{"formula": "CsRbCdSnTe4", "sg": "I222", "xc": "LDA", "remark": "doubtful: it includes the strain energy of another functional's geometry", "enthalpy of mixing ΔH_mix from the I-42m end members Rb2CdSnTe4 and Cs2CdSnTe4 [meV per atom]": 3.957}